When SnHg3Se2Te2 in Pm is calculated with rVV10, the electronic DOS in a window of about ±0.2 eV centered on the Fermi energy is 0.445 states/eV per atom.
When KBaHfNbO6 in F-43m is calculated with r2SCAN, the electron effective mass m* is 0.53 m₀.
We ran r2SCAN on a sheet of W3MoS7Te (-2.4% biaxial strain in its plane) and found that its strain energy is 20.00 meV atom⁻¹ and its average in-plane stress (tensile positive) is -4.574 N/m.
When ordered Mg<sub>0.5</sub>Zn<sub>0.5</sub>O in Pmn2<sub>1</sub> (-3% [010] uniaxial strain, lateral dimensions fixed) is calculated with MACE-MPA-0 (machine-learned potential), the strain energy is 6.678 meV atom⁻¹ and the σ<sub>uniaxial</sub> (tensile > 0) is -5.833 GPa.
We ran PET-OMat-S (machine-learned potential) on TiTaCSi in R3m and found that its single-crystal elastic constant C44 is 21.42 GPa, its Poisson's ratio ν<sub>H</sub> in the Hill approximation is 0.388, its longitudinal acoustic velocity (polycrystalline average) is 5.283 km s⁻¹, its polycrystalline transverse sound velocity is 2.262 km s⁻¹ and its Debye temperature Θ<sub>D</sub> from the average sound velocity is 318.9 K.
We ran PBEsol on Ru<sub>2</sub>Co in P-3m1 and found that its electronic DOS in a window of about ±0.2 eV centered on the Fermi energy is 0.969 states/eV per atom, its degree of spin polarisation around E<sub>F</sub> is -6.81 %, its largest on-site spin moment is 1.355 μB, its ħω_p (directional average) is 6.699 eV, its Drude ħω_p (ab-plane component) is 7.011 eV and its free-carrier plasma energy in the c direction is 6.027 eV.
When Ni<sub>9</sub>Ga<sub>3</sub>C in P4/mmm (biaxial ε<sub>∥</sub> = -1.5%, (001) plane) is calculated with PBE (remark: doubtful: the average over energy may be far from the value at the Fermi level itself, and can even change the other way), the electronic DOS in a window of about ±0.4 eV centered on the Fermi energy is 0.698 states/eV per atom.
We ran PET-OMat-S (machine-learned potential) on Sc2AlN3 in I4/mmm and found that its single-crystal elastic constant C44 is 173.7 GPa, its Poisson's ratio ν<sub>H</sub> in the Hill approximation is 0.192, its longitudinal acoustic velocity (polycrystalline average) is 9.878 km s⁻¹, its polycrystalline transverse sound velocity is 6.096 km s⁻¹ and its Debye temperature Θ<sub>D</sub> from the average sound velocity is 909.4 K.
When 2H-calcium digermanide (biaxial ε<sub>∥</sub> = +3%, (0001) plane) is calculated with PET-MAD-S 1.6 (machine-learned potential), the V/N is 24.5 Å3/atom.
Experimentally, unstrained AlP (zincblende, F-43m) has a smallest direct gap of 3.58 eV (300 K). When zincblende aluminium phosphide (strained +1.12% in shear between [110] and [001]) is calculated with PBE0, the theoretical E<sub>g</sub> (direct) is 5.027 eV.
We ran r2SCAN+rVV10 on TaWMo2Se8 in Cm (+1.5% uniaxial strain along [001]) (remark: doubtful) and found that its electronic DOS in a window of about ±0.4 eV centered on the Fermi energy is 0.252 states/eV per atom.
We ran PBEsol on IrPtNi<sub>6</sub>Si<sub>8</sub> in Pm (biaxial ε<sub>∥</sub> = -2.4%, (001) plane) and found that its electronic DOS in a window of about ±0.4 eV centered on the Fermi energy is 0.292 states/eV per atom, its strain energy is 14.94 meV atom⁻¹ and its mean in-plane stress σ<sub>∥</sub> (positive = tensile) is -8.004 GPa.
When Pb5Se2Te3 in C2/m (+0.5% biaxial strain in the (001) plane) is calculated with MACE-MPA-0 (machine-learned potential), the V/N is 33.6 Å3/atom.
When Au<sub>2</sub>CuInSn<sub>4</sub> in P2/m (+0.75% [100] uniaxial strain) is calculated with r2SCAN, the maximum first-shell bond length around indium is 3.208 Å and the mean transverse strain ε<sub>trans</sub> is -0.260 %.
When VCo3N in Pm-3m is calculated with LAK (remark: doubtful: it includes the strain energy of another functional's geometry), the formation energy is 0.12 eV atom⁻¹.
As measured, InTe (I4/mcm) has a density of 6.29 g/cm³ (298 K). We ran PBE+D3(BJ) on InTe (indium monotelluride) in P6<sub>3</sub>/mmc and found that its density is 6.731 g/cm³, its nearest-neighbor distance averaged over all atoms is 3.109 Å, its cell length a is 4.263 Å, its lattice constant c is 7.601 Å and its shortest interatomic distance involving In is 3.109 Å.
We ran HSE06 on ordered CdS<sub>0.5</sub>Se<sub>0.5</sub> in P-4m2 (P-4m2 configuration, 67% heteroatomic pairs) (remark: doubtful: it includes the strain energy of another functional's geometry) and found that its ΔE vs. I212121 order is 2.013 meV atom⁻¹.
When SnMoSe<sub>4</sub> in P-6m2 (using the SnMoS<sub>4</sub> cell parameters) is calculated with LDA, the electronic DOS in a window of about ±0.2 eV centered on the Fermi energy is 0.406 states/eV per atom.
We ran MACE-MPA-0 (machine-learned potential) on delafossite copper tantalum nitride (biaxial ε<sub>∥</sub> = -2.4%, (0001) plane) and found that its strain energy is 20.38 meV atom⁻¹ and its mean in-plane stress σ<sub>∥</sub> (positive = tensile) is -10.81 GPa.
When MoNiP2 in P-3m1 is calculated with PET-OMat-S (machine-learned potential), the single-crystal elastic constant C44 is 134.7 GPa, the Poisson's ratio ν<sub>H</sub> in the Hill approximation is 0.271, the longitudinal acoustic velocity (polycrystalline average) is 6.970 km s⁻¹, the polycrystalline transverse sound velocity is 3.907 km s⁻¹ and the Debye temperature Θ<sub>D</sub> from the average sound velocity is 543.1 K.
We ran PET-OMat-S (machine-learned potential) on CoNiCu2 in Pmm2 and found that its formation energy is 0.10 eV atom⁻¹.
We ran PBEsol on MoC<sub>2</sub> in P6<sub>3</sub>/mmc (using the MoB<sub>2</sub> cell parameters) and found that its electronic DOS in a window of about ±0.4 eV centered on the Fermi energy is 0.497 states/eV per atom.
When SnS<sub>2</sub> (tin(IV) sulfide) in I-42d is calculated with LDA (remark: doubtful: it includes the strain energy of another functional's geometry), the ΔE (vs. Fd-3m phase) is 131.1 meV atom⁻¹.
We ran SevenNet-0 (machine-learned potential) on Li<sub>6</sub>ZnCl<sub>8</sub> in Fm-3m and found that its formation energy is -1.74 eV atom⁻¹.